r2SCAN meta-GGA gives Ag2HfGeO5 [P2_12_12_1, #19] an enthalpy of formation of -1.9 eV atom⁻¹.